DFT results

When SrHf₃N₄ (R3̄m, rhombohedral) is calculated with r2SCAN meta-GGA, the energy of formation is -1.76 eV/atom.
When BaV(BO₃)₂ (R3̄, rhombohedral) is calculated with r2SCAN+U, the energy of formation is -2.83 eV/atom.
When Ta₄MnSi₂P (I4/mcm, tetragonal) is calculated with r2SCAN meta-GGA, the energy of formation is -0.65 eV/atom.
We ran r2SCAN meta-GGA on Rb₂Sr₂GeNb₂O₁₀ (I4/mmm, tetragonal) and found that its energy of formation is -2.74 eV/atom.
When HgMo₃Te₆ (R3m, rhombohedral) is calculated with r2SCAN+rVV10, the energy of formation is -0.26 eV/atom.
We ran PBE0 on LiAlC (F4̄3m, cubic) and found that its energy of formation is -0.18 eV/atom.
When KPtGa4Ge2 (Pmm2) is calculated with r2SCAN+rVV10, the energy of formation is -0.31 eV/atom.
When CaY7Ag2GeSi6As3 (Cm) is calculated with r2SCAN meta-GGA, the energy of formation is -0.99 eV/atom.
We ran r2SCAN+D4 on WTe₂SO₁₂ (P1̄, triclinic) and found that its energy of formation is -1.34 eV/atom.
When Co₂₀TaSe₄₂ (P3̄, trigonal) is calculated with r2SCAN+rVV10, the energy of formation is -0.33 eV/atom.
When Pb3Y8Bi5Te24 (Cm) is calculated with r2SCAN+rVV10, the energy of formation is -0.93 eV/atom.
When ThSn₂O₄ (I4/mmm, tetragonal) is calculated with r2SCAN+rVV10, the energy of formation is -2.58 eV/atom.
When Hf₃SnO₈ (P2, monoclinic) is calculated with r2SCAN meta-GGA, the energy of formation is -3.31 eV/atom.
We ran r2SCAN+rVV10 on Mg₂Al₂Se₅ (R3̄m, rhombohedral) and found that its energy of formation is -1.21 eV/atom.
When In₂(CN₂)₃ (P3̄1c, trigonal) is calculated with r2SCAN meta-GGA, the energy of formation is 0.37 eV/atom.
When MgAlBO₄ (Pc, monoclinic) is calculated with r2SCAN meta-GGA, the energy of formation is -2.99 eV/atom.
We ran r2SCAN meta-GGA on Mg₂NiPt (Fm3̄m, cubic) and found that its energy of formation is -0.53 eV/atom.
When Mg₁₁Al₆Ti₆O₃₂ (R32, rhombohedral) is calculated with HSE06 hybrid DFT, the energy of formation is -3.05 eV/atom.
Measurements on CsH (cubic, Fm-3m) find a formation enthalpy of -50 kJ/mol. We ran r2SCAN+rVV10 on CsH (Pm3̄m, cubic) and found that its energy of formation is -0.30 eV/atom.
When MnVO4 (C2/c) is calculated with r2SCAN+U, the energy of formation is -2.21 eV/atom.
When MgAl₆As₄Se₄ (F4̄3m, cubic) is calculated with r2SCAN+rVV10, the energy of formation is -0.77 eV/atom.
Experiment gives SnWO4 (phase not stated) a formation enthalpy of -1163 kJ/mol (298 K). When cubic SnWO₄ is calculated with GGA-PBEsol, the energy of formation is -1.89 eV/atom.
We ran r2SCAN meta-GGA on La₂AgAlB₉ (I4/mmm, tetragonal) and found that its energy of formation is -0.55 eV/atom.
When Er₅Pd₂Au (P4/ncc, tetragonal) is calculated with r2SCAN meta-GGA, the energy of formation is -0.76 eV/atom.
We ran r2SCAN+U on BaMn(SO4)2 (P321) and found that its energy of formation is -2.18 eV/atom.
We ran r2SCAN meta-GGA on CsB₄C₂N₃ (C2/c, monoclinic) and found that its energy of formation is -0.93 eV/atom.
We ran r2SCAN meta-GGA on Hg₃Pb (Cmcm, orthorhombic) and found that its energy of formation is 0.02 eV/atom.
We ran r2SCAN+rVV10 on RbNaBa₅Sc₄Sn₄ (I4mm, tetragonal) and found that its energy of formation is -0.55 eV/atom.
We ran r2SCAN meta-GGA on Cu₂GaAlSe₂S₂ (C2, monoclinic) and found that its energy of formation is -0.74 eV/atom.
When MgMn₄Sc₃Ti₄O₁₆ (P2/m, monoclinic) is calculated with r2SCAN meta-GGA, the energy of formation is -3.01 eV/atom.
We ran r2SCAN meta-GGA on Cu₂Au₄Al₃ (Imm2, orthorhombic) and found that its energy of formation is -0.29 eV/atom.
We ran r2SCAN meta-GGA on LiSn₂F₉ (P3̄c1, trigonal) and found that its energy of formation is -2.77 eV/atom.